Calculations on the tantalum nickel iridium silicide TaNi4Ir4Si (P-4m2, tetragonal) with the learned potential PET-OMATPES, at its own relaxed structure and not DFT's yield a volume in a learned potential, at its own relaxed structure of 12.67 Å³ per atom, a formation energy in a learned potential, at its own relaxed structures of -0.406 eV per atom and an energy above rivals in a learned potential, at its own relaxed structures of 72 meV per atom.